Calculated properties

| Crystal | Space group | System | Functional | Remark | Result |
|---|---|---|---|---|---|
| Ge2N2O | No. 36 | (010) surface, 8.8 Å film | GGA-PBE | - | γ_surf 1.44 J/m² |
| Ge3SnSi2N8 | No. 6 | - | HSE | doubtful: it includes the strain energy of another functional's geometry | enthalpy of mixing ΔH_mix from the P-6 end members Ge3Si3N8 and Ge3Sn3N8 58.29 meV/atom |
| BiSbSeTe2 | P2/m | sheet, 1 layer | HSE | - | theoretical smallest valence-to-conduction band gap at the same k-point 1.388 eV |
| In5GaP6 | No. 6 | - | LDA | - | a 7.058 Å; lattice constant b 4.071 Å; c-axis lattice parameter 9.982 Å; density ρ 4.803 g/cm^3; mean distance to the closest neighbouring atom 2.461 Å; lattice parameter β (conventional cell) 90.06 deg |
| NiSb2Te4 | No. 166 | nanosheet, 1 layer | vdW-DF-C09 | - | vacuum work function 4.25 eV |
| ordered Hf0.5Zr0.5S2 | - | nanosheet | GGA-PBEsol | - | electron affinity (EA) 5.32 eV |
| Pb2SnSe3 | No. 164 | (11-20) surface, 8.5 Å film | LDA | - | electron affinity (EA) 4.02 eV |
| Mg3HgGe2Se8 | No. 5 | - | optB88-vdW | - | cell volume per atom 27.3 Å^3/atom |
| Bi3Sb3Se4Te5 | No. 8 | nanosheet, 2 layers | rVV10 | doubtful | ionization potential (IP) 5.01 eV |
| shandite-type Ni3Tl2S2 | - | substitutional chlorine impurity at the sulfur site (ClS), 12.5% Cl | GGA-PBEsol | doubtful: the average over energy may be far from the value at the Fermi level itself, and can even change the other way | mean density of states in a window of roughly ±0.4 eV centred on EF 0.590 states/eV per atom |
| W2Pt4NiSi5 | Pm | - | r²SCAN | - | cell volume per atom 14.7 Å^3/atom |
| Na2LiSbO4 | No. 187 | neutral sodium-on-lithium antisite (NaLi), under -1% of biaxial strain in the (0001) plane (on the ordered crystal's own axes), 32-atom cell | GGA-PBEsol | - | theoretical width of the largest electronic gap close to EF 0.235 eV; theoretical occupied-unoccupied gap 0.000 eV |
| ordered As2Te0.5Se2.5 | - | nanosheet | PBE+D3(BJ) | doubtful | electron affinity (EA) 3.34 eV |
| Ga7FeSe8 | No. 8 | middle pair | PBE+D3(BJ) | - | closest separation of the Fe atom pair 3.779 Å |
| Zr5C2N3 | C2/m | (100) surface, 14.6 Å film | GGA-PBEsol | - | vacuum work function 2.66 eV |
| ordered Ge0.375Si0.625 | No. 6 | neutral vacant germanium site (VGe) (site 1 of 3), 32-atom cell | GGA-PBEsol | doubtful: a label or description may not fit the structure that was computed | mean radial displacement of the defect's first coordination shell (positive outward) -0.605 Å; maximum host-atom displacement 1.998 Å |